Formula	Method	Remark	Segregation energy from the same defect in bulk MoSi2 (negative if bound) [eV]
diffusion of the interstitial O along the (103)[010] symmetric tilt grain boundary in C11b MoSi2	PBEsol	not checked against measurements	-1.09